1. hexagonal Ru (ruthenium) (space group P6_3/mmc, No. 194), cleavage along a (0001) plane doped with Ta at Ru sites, Ta areal density 7.9 nm⁻², i.e. 1 per 2 in-plane primitive cells, uncharged cell, interlayer spacing 2.13 Å at the cut: r²SCAN+rVV10 on r²SCAN geometries (remark: not checked against measurements) change in unrelaxed cleavage energy per Ta atom with respect to the pristine crystal -0.12 eV, critical stress σc for rigid cleavage, estimated at the r²SCAN peak-stress opening 40.4 GPa, relative change in maximum cleavage stress with respect to the pristine crystal, estimated at the separation where the r²SCAN traction peaks -3.9 %